Computed values

Q: What does HSEsol give for As8BiIn7S32 in #82?
A: The calculated band gap is 2.12 eV.

Task: estimate the hybrid DFT (HSE06) result for K2MgSe2 in #72.
Answer: calculated band gap 3.41 eV

Q: What does DFT (r2SCAN) give for Pt5SiZn in #123?
A: The calculated band gap is 0.00 eV.

Q: What does DFT-PBEsol give for Fe7Ge3 in #166?
A: The calculated band gap is 0.00 eV.

Task: estimate the hybrid DFT (HSE06) result for Au2F8Sn in #2.
Answer: calculated band gap 3.11 eV

Q: What does hybrid DFT (HSE06) give for Au2Se4SiSr in #23?
A: The calculated band gap is 1.35 eV.

Q: What does DD-RSH-CAM with spin-orbit coupling give for CdMgTe4Zn2 in #121?
A: The calculated band gap is 2.38 eV.

Task: estimate the hybrid DFT (HSE06) result for N2O6Sr in #205.
Answer: calculated band gap 5.98 eV

Q: What does hybrid DFT (HSE06) give for chalcopyrite AlCuSe2?
A: The calculated band gap is 2.28 eV.
Experiment gives it a band gap of 2.72 eV (298 K, direct).

Task: estimate the hybrid DFT (HSE06) result for Cd3Mo(H2PO3)8·4H2O in P1.
Answer: calculated band gap 2.97 eV

Task: estimate the hybrid DFT (HSE06) result for AgGaMg2S4 in #121.
Answer: calculated band gap 3.31 eV

Q: What does DD-r2SCANH with spin-orbit coupling give for Cu3Ga3Se2Te4 in #5?
A: The calculated band gap is 1.05 eV.

Task: estimate the hybrid DFT (HSE06) result for BaIn6O12Sr2 in #174.
Answer: calculated band gap 3.46 eV

Task: estimate the hybrid DFT (HSE06) result for SrCoGe2O6 in C2/c.
Answer: calculated band gap 3.51 eV

Task: estimate the hybrid DFT (HSE06) result for Bi2OSe2 in #129.
Answer: calculated band gap 1.11 eV

Q: What does an optimally tuned hybrid with spin-orbit coupling give for AlAs3Ca3 in #62?
A: The calculated band gap is 1.56 eV.